First-principles data

trigonal AlBN2 (P3m1), biaxial ε∥ = -4.5%, (0001) plane | DFT-PBEsol | atomic volume: 7.6 Å^3/atom
tetragonal manganese selenide (I-4m2), +2% equibiaxial strain in (110), other strain components zero | DFT-HSE06 | calculated band gap Eg: 2.85 eV [observed: unstrained MnSe (NaCl type, Fm-3m): band gap 2.5 eV]
monoclinic Ru2Co2CuAl3 (P2/m), biaxial ε∥ = +1.5%, (001) plane | DFT-PBE | maximum distance from Co to its first-shell neighbors: 2.553 angstrom | strain along the (001) plane normal: -1.572 %
trigonal WMoSe2Te2 (P3m1) | GW (G0W0 from PBE) | calculated band gap Eg: 0.95 eV
L12 Pt3Ga, at the lattice parameters of Pt3Al | DFT-PBEsol | electronic DOS in a window of about ±0.2 eV centered on the Fermi energy: 0.609 states/eV per atom | average Fermi velocity: 3.601 10⁵ m/s | polycrystalline shear modulus in the Voigt-Reuss-Hill approximation: 100.7 GPa | Hill-averaged Young's modulus: 268.4 GPa | C11: 370.7 GPa | C12: 216.5 GPa
Mo2S3Se, sheet, +0.75% uniaxial strain along a shortest lattice vector | DFT-PBEsol (remark: doubtful) | conduction band minimum below the vacuum level: 3.92 eV
In8Te3Se3S2 (P3m1), +1.2% uniaxial strain along [1-100] | PET-OMat-S+D3(BJ) (machine-learned potential) | atomic volume: 31.0 Å^3/atom
orthorhombic Pb2HfTiSe6 (Pmm2) | PBEsol+U (remark: doubtful: it relaxed to a cell whose proportions differ from the given one's by over 8%) | atomic volume: 27.4 Å^3/atom
BaMgSe2 (R-3m) | DFT-PBE | static dielectric constant ε0: 18.2
rhombohedral HfSiC2 (R3m), at the lattice parameters of TiSiC2 | DFT (LDA) (remark: doubtful) | effective mass of electrons: 0.47 mₑ
cubic LiCd (Fd-3m), at the lattice parameters of LiAl | DFT-PBE | lowest zone-centre optic mode frequency (negative when imaginary): 151.4 cm-1
orthorhombic CSi2O6 (C222) | DFT-PBEsol (remark: doubtful) | direction-averaged hole mass mh (harmonic mean): 2.368 mₑ
orthorhombic ZrTi4N5 (Immm), biaxial ε∥ = +1%, (001) plane | PET-OMAD-S (machine-learned potential) | E(ε) − E(0): 2.889 meV per atom | avg. in-plane stress (+ = tension): 4.611 GPa
tetragonal zirconium silicon telluride (P4/nmm), uniaxial [110] strain of -3% | PET-OMAD-S+D3(BJ) (machine-learned potential) (remark: without LO-TO splitting) | highest optical phonon frequency at Γ: 338 cm-1
trigonal GaAl2N3 (P3m1), +1.5% equibiaxial strain in (10-10), other strain components zero | DFT-PBE (remark: doubtful) | direction-averaged hole mass mh (harmonic mean): 0.540 mₑ
Mn3Co3Pt2 (P4mm), -1% biaxial strain in the (001) plane | DFT-PBE (remark: not the ground state) | magnetization M: 2.07 μB/atom